Simulation summary

With r2SCAN+rVV10, we obtain for Be2CdTe4Zn (I-4) a shear modulus G of 28 GPa and an elastic modulus (E) of 71 GPa.
With r2SCAN+rVV10, we obtain for Rb3Se4Ta (Pmn21) a shear modulus G of 6 GPa and an elastic modulus (E) of 16 GPa.
With r2SCAN+rVV10, we obtain for S3TeW2 (P63/mmc) (elements: metals) a minimum anti-site pair energy of 8.80 eV.
With DFT-r2SCAN, we obtain for Se3Ta2Te (P63/mmc) a cell volume per atom of 24.9 Å³ per atom.
Calculations on AgCl4Nd (P4/nbm) with DFT-HSE06 (remark: 4f levels left out) yield a calculated minimum direct energy gap of 4.78 eV.
With DFT-HSE06, we obtain for Ba3O7PbZr (I4mm) a cell volume per atom of 16.3 Å³ per atom.
With HSEsol, we obtain for GaLiMgN4Sr2Zn (P21) a cell volume per atom of 13.1 Å³ per atom.
Calculations on LaMgO6SrTa(001) (P21) with DFT-r2SCAN yield an ionization potential (IP) of 4.63 eV.
Calculations on Ruddlesden-Popper Ba2O4Zr with DFT-r2SCAN yield a calculated E_gap of 3.61 eV.
Calculations on the (11-1) surface of NaBi15O8F32 (P1) with r2SCAN+rVV10 (remark: may be polar) yield an E_surf of 0.51 J m⁻².
With DFT-r2SCAN, we obtain for AsHf16Li32N31 (P3m1) a cell volume per atom of 10.2 Å³ per atom.
Calculations on Bi2STe2 (P63mc) with rev-vdW-DF2 yield an enthalpy of formation of -0.30 eV/atom.
With r2SCAN+rVV10, we obtain for Sr2Ta2O7 (Cmc21) a shear modulus G of 74 GPa and an elastic modulus (E) of 184 GPa.
Calculations on 2H-S2Ta with r2SCAN+rVV10 yield a highest magnetic moment on any atom of 0.32 μ_B, a saturation magnetic polarisation J_s of 0.00 T and a min(E_non-FM) − E_FM of -30 meV per magnetic atom.
Calculations on MnPt (Pnma) with DFT-r2SCAN yield a density of 14.01 g/cc, a decomposition energy ΔE_d (compound minus competing phases) of 122 meV atom⁻¹, a cohesive energy per atom of 5.09 eV/atom and a density of states at the Fermi energy of 0.37 per eV per atom.
With r2SCAN+rVV10, we obtain for Al3Te6Y(21-30) (P-31c) an E_surf of 0.43 J m⁻².
With DFT-r2SCAN, we obtain for Mg5Rh3Zr2 (P4/mmm) a cell volume per atom of 19.1 Å³ per atom.
Calculations on N10Zr9 (R-3m) with DFT-r2SCAN yield a net magnetic moment μ of 0.00 μB/atom.
With r2SCAN+rVV10, we obtain for SrTe4Y2(110) (I-42d) an E_surf of 0.58 J m⁻².
Calculations on ScSnTe2 (R-3m) with DFT-r2SCAN yield a cell volume per atom of 30.2 Å³ per atom.
Calculations on Ni3Sb4Sm3 (I-43d) with DFT-r2SCAN yield a cell volume per atom of 21.9 Å³ per atom.
With DFT-r2SCAN, we obtain for Co2O3 (Pbcn) a shear modulus G of 179 GPa and an elastic modulus (E) of 444 GPa.
Calculations on interstitial H in Cu4Si4As4SeS3 (R3m) with r2SCAN, against HSE06's band edges yield a donor ionisation energy (E_C − E_D) of 0.54 eV, a min(E_T − E_V, E_C − E_T) for the deepest defect level of 0.31 eV, an acceptor transition level relative to the valence band maximum of 0.31 eV and an E_f(H_i⁺, E_F = E_VBM) of 1.54 eV.
Calculations on N3V3YZr2 (Pmm2) with DFT-r2SCAN yield a bulk modulus B of 190 GPa.
Calculations on InAlSeS (C2/c) with DFT-r2SCAN yield a bulk modulus B of 18 GPa.
Calculations on BaCuSi(100) (P213) with DFT-PBEsol yield a work function of 3.01 eV.
With DFT (LDA), we obtain for In2Ni3Sb (P3m1) a net magnetic moment μ of 0.00 μB/atom.
Calculations on CuGe4LaNiY5 (P2/c) with DFT-r2SCAN yield a calculated E_gap of 0.00 eV.
With r2SCAN+U+rVV10, we obtain for Br48Cu8MoTl23 (P-1) a cell volume per atom of 29.4 Å³ per atom.
Calculations on B32CsN8O8Ti28 (P-6m2) with r2SCAN+rVV10 yield a weighted surface energy γ̄ (Wulff shape) of 0.78 J m⁻², a relative area of the most exposed facet family in the Wulff construction of 80 %, an equilibrium morphology flatness of 8.54, an elongation of the crystal's equilibrium form of 1 and an ECS sphericity of 0.49.
Calculations on LiNi5Sn3(110) (Cmcm) with RPBE yield an energy of oxygen adsorption with the revised Perdew–Burke–Ernzerhof (RPBE) functional of 0.00 eV.
Calculations on the (010) surface of Ba3AgCdS3F3 (Pmm2) with DFT-r2SCAN yield an E_surf of 0.79 J m⁻².